DFT results

Cu₂ZnGeSe₄ (copper zinc germanium selenide) [I4̄, No. 82] by r2SCAN+rVV10 -> calculated density 5.62 g/cm^3, energy above the convex hull of competing phases 3 meV per atom, cohesive energy (E_coh) 3.53 eV atom⁻¹; vs experiment: Cu2ZnGeSe4 (stannite, I-42m): density = 5.549 g/cm³ (300 K, X-ray)
Cs6Pb5InBr18 [P-1] by HSEsol -> calculated density 4.82 g/cm^3, energy above the convex hull of competing phases 14 meV per atom
GaAsSe [Pnma] by r2SCAN -> calculated density 4.78 g/cm^3, energy above the convex hull of competing phases -5 meV per atom, cohesive energy (E_coh) 3.24 eV atom⁻¹
La₂CuN₂ [I4/mmm, No. 139] by r2SCAN -> calculated density 7.06 g/cm^3, energy above the convex hull of competing phases 57 meV per atom, cohesive energy (E_coh) 5.43 eV atom⁻¹, DOS at the Fermi level 0.30 per eV per atom
NaGeB3 [R-3m] by r2SCAN+rVV10 -> calculated density 3.47 g/cm^3, energy above the convex hull of competing phases 27 meV per atom, cohesive energy (E_coh) 4.91 eV atom⁻¹
Li₂CaAl₄Te₈ [P4̄, No. 81] by r2SCAN -> calculated density 3.92 g/cm^3, energy above the convex hull of competing phases 65 meV per atom, cohesive energy (E_coh) 3.35 eV atom⁻¹
WMoS4 [Pmma] by r2SCAN+rVV10 -> calculated density 6.24 g/cm^3, energy above the convex hull of competing phases -2 meV per atom, cohesive energy (E_coh) 5.39 eV atom⁻¹
Co₃₁Pt₉Cu₆Ge₂ [P3m1, No. 156] by r2SCAN -> calculated density 11.91 g/cm^3, energy above the convex hull of competing phases 47 meV per atom, cohesive energy (E_coh) 4.83 eV atom⁻¹, DOS at the Fermi level 0.46 per eV per atom
La4Si2O7Se3 [I41/amd] by r2SCAN -> calculated density 5.71 g/cm^3, energy above the convex hull of competing phases -6 meV per atom, cohesive energy (E_coh) 6.44 eV atom⁻¹; vs experiment: density = 5.753 g/cm³ (tetragonal, calculated from X-ray cell)
GeNF [P3̄m1, No. 164] by vdW-DF-cx -> calculated density 4.38 g/cm^3, energy above the convex hull of competing phases 100 meV per atom
NpMo₆S₈ [R3̄, No. 148] by r2SCAN -> calculated density 6.43 g/cm^3, energy above the convex hull of competing phases -53 meV per atom, cohesive energy (E_coh) 5.17 eV atom⁻¹, DOS at the Fermi level 0.38 per eV per atom
NaNi₂AlO₆ [P2/m, No. 10] by r2SCAN+U+rVV10 -> calculated density 4.02 g/cm^3, energy above the convex hull of competing phases 57 meV per atom
LiMg₂Hf₂TaN₆ [Fddd, No. 70] by r2SCAN -> calculated density 8.67 g/cm^3, cohesive energy (E_coh) 6.07 eV atom⁻¹
Sr₁₅AcBiCr₁₅O₆₄ [P4̄, No. 81] by r2SCAN -> calculated density 4.38 g/cm^3, energy above the convex hull of competing phases 28 meV per atom, cohesive energy (E_coh) 5.26 eV atom⁻¹
Nb3O7 [C2/m] by r2SCAN -> calculated density 4.65 g/cm^3, energy above the convex hull of competing phases 2 meV per atom, cohesive energy (E_coh) 6.78 eV atom⁻¹, DOS at the Fermi level 0.22 per eV per atom
UB₆O₁₂ [R3̄, No. 148] by r2SCAN -> calculated density 3.75 g/cm^3, energy above the convex hull of competing phases 71 meV per atom, cohesive energy (E_coh) 6.67 eV atom⁻¹
Ir₃Te₂Se₆ [R3̄, No. 148] by r2SCAN -> calculated density 9.11 g/cm^3, energy above the convex hull of competing phases 42 meV per atom, cohesive energy (E_coh) 4.04 eV atom⁻¹, DOS at the Fermi level 0.38 per eV per atom
Ga₂O₃ (gallium oxide) [C2/m, No. 12] by r2SCAN+rVV10 -> calculated density 5.93 g/cm^3, energy above the convex hull of competing phases 74 meV per atom, cohesive energy (E_coh) 5.00 eV atom⁻¹; vs experiment: Ga2O3 (α, R-3c): density = 6.44 g/cm³ (X-ray density); Ga2O3 (β, monoclinic, C2/m): cohesive energy = 4.9031 eV per atom (0 K)
Mg₅ZnO₆ [C2/m, No. 12] by r2SCAN -> calculated density 4.20 g/cm^3, energy above the convex hull of competing phases 14 meV per atom, cohesive energy (E_coh) 5.00 eV atom⁻¹
Hf₆Ta₂PbSnB₁₄ [P3m1, No. 156] by r2SCAN -> calculated density 11.48 g/cm^3, energy above the convex hull of competing phases 104 meV per atom, cohesive energy (E_coh) 6.96 eV atom⁻¹, DOS at the Fermi level 0.23 per eV per atom
Na₂Mo₃Se₄ [P1̄, No. 2] by r2SCAN -> calculated density 5.67 g/cm^3, energy above the convex hull of competing phases 69 meV per atom, cohesive energy (E_coh) 4.03 eV atom⁻¹
OsPt₃Si₂ [P4̄m2, No. 115] by r2SCAN -> calculated density 15.14 g/cm^3, energy above the convex hull of competing phases 52 meV per atom, cohesive energy (E_coh) 6.34 eV atom⁻¹, DOS at the Fermi level 0.45 per eV per atom
Zr₂Fe₂GeSi [Pmc2₁, No. 26] by r2SCAN -> calculated density 6.91 g/cm^3, energy above the convex hull of competing phases 1 meV per atom, cohesive energy (E_coh) 5.54 eV atom⁻¹, DOS at the Fermi level 0.28 per eV per atom
Sc₂GeO₅ [P1̄, No. 2] by r2SCAN -> calculated density 4.12 g/cm^3, energy above the convex hull of competing phases 16 meV per atom, cohesive energy (E_coh) 6.37 eV atom⁻¹
Cs₂CdInOF₅ [I4mm, No. 107] by r2SCAN+rVV10 -> calculated density 5.87 g/cm^3, energy above the convex hull of competing phases 92 meV per atom, cohesive energy (E_coh) 3.90 eV atom⁻¹
Ba₂LaZr₃AsO₈ [Pmma, No. 51] by r2SCAN -> calculated density 6.02 g/cm^3, energy above the convex hull of competing phases 55 meV per atom, cohesive energy (E_coh) 6.70 eV atom⁻¹
CaYAlSi [Amm2, No. 38] by PBEsol -> calculated density 3.22 g/cm^3, energy above the convex hull of competing phases 90 meV per atom, DOS at the Fermi level 0.80 per eV per atom
Zr₃Ta₂N₄ [P6₃/mmc, No. 194] by r2SCAN -> calculated density 10.21 g/cm^3, energy above the convex hull of competing phases 59 meV per atom, cohesive energy (E_coh) 7.38 eV atom⁻¹, DOS at the Fermi level 0.24 per eV per atom
AlCrTi2Ta2O12 [Cmmm] by HSE06 -> calculated density 6.42 g/cm^3, energy above the convex hull of competing phases 31 meV per atom
Li₂CaBr₄ [I4/mmm, No. 139] by r2SCAN+rVV10 -> calculated density 3.48 g/cm^3, cohesive energy (E_coh) 3.56 eV atom⁻¹
Mg6Cd2Ti4O7 [P-3m1] by r2SCAN -> calculated density 5.01 g/cm^3, energy above the convex hull of competing phases 33 meV per atom, cohesive energy (E_coh) 4.86 eV atom⁻¹, DOS at the Fermi level 0.10 per eV per atom
Hf2Ge3Si [Amm2] by r2SCAN -> calculated density 9.60 g/cm^3, energy above the convex hull of competing phases 36 meV per atom, cohesive energy (E_coh) 5.33 eV atom⁻¹, DOS at the Fermi level 0.23 per eV per atom